* SRO [Imma], ε$_{biax}$ = +1.5% in the (001) plane: GGA-PBEsol longest Sr–neighbour distance in the first coordination sphere 2.567 Å, lattice strain perpendicular to the (001) planes -1.330 %
* gallium(III) nitride, at the lattice parameters of AlN: PBEsol0 theoretical E$_{gap}$ 4.43 eV; vs measured: unstrained GaN (2H, P63mc): band gap 3.4 eV